Computed values

formula & system & theory & remark & result \\
\hline
trisilylamine adsorbed on bare β-Ga2O3(010) & coverage 0.73 per nm², reacted: split into Si3NH8 (on Ga and O) and H (on Ga), 1 Si-H bond opened & HSE06-D3//r²SCAN+rVV10 & not checked against measurements; the surface is metastable, as it has a lower form; other products may be lower & reactive adsorption energy relative to the gas-phase molecule (negative = exothermic) -3.79 eV \\
amorphous InGaZnO$_{4}$ generated with a cooling rate of 3 K/ps & In atom (bonded to 5 O at 2.06 to 2.26 Å) (the lower in coupling of 2 such), pristine, quenched model 1 & DFT-r2SCAN & such values missed their lab check, which had only other elements; a learned potential made the glass & ¹¹⁵In C_Q 48 MHz; electric field gradient asymmetry parameter 0.51 \\
the aqueous cleavage of the Si-O bond of SiF3-OSi(NH2)3 (a cluster model of silicon oxynitride) by OH⁻ & 3 further explicit waters, etchant at 1 mol/L, associative path & r²SCAN-D4/SMD//B3LYP-D4 & this method missed its lab check & G(reactant complex) − G(separated reactants) at 25 °C 28.6 kJ mol⁻¹; relative Gibbs energy of intermediate 1 (adduct, 25 °C, separated reactants = 0) 4.5 kJ mol⁻¹; relative Gibbs energy of the adduct INT2 (25 °C, separated reactants as zero) -69.3 kJ mol⁻¹; G$_{rel}$ of the 3rd intermediate (adduct, T = 25 °C, zero at isolated reactants) -33.9 kJ mol⁻¹; ΔG of adduct intermediate IM4 with respect to the separate reactants at 25 °C -43.4 kJ mol⁻¹; Gibbs free energy of the fifth transition state (Si–O bond cleavage) relative to the separated reactants at 25 °C -15.8 kJ mol⁻¹ \\
α-quartz SiO2(10-10) with 7.6 vicinal silanols per nm² & reaction O-H* + HfCl4 → O-HfCl3* + HCl (first ligand exchange), A = 1.31 nm² per surface cell & transition-state theory on HSE06-D3(BJ)//r²SCAN+rVV10 & r2SCAN+rVV10 missed its lab check on barriers; a lower path may exist & lg(r/s⁻¹) per free surface site, gas → TS, 1 Torr, 300 °C 4.4; lg(r/s⁻¹) per free surface site, gas → TS, 1 Torr, 400 °C 4.0; log₁₀ of the first-order rate constant for reaction from the adsorbed state, in s⁻¹, at 100 °C 4.1; log₁₀ of the first-order rate constant for reaction from the adsorbed state, in s⁻¹, at 200 °C 6.1; log₁₀ of the first-order rate constant for reaction from the adsorbed state, in s⁻¹, at 300 °C 7.4; log₁₀ of the first-order rate constant for reaction from the adsorbed state, in s⁻¹, at 400 °C 8.3 \\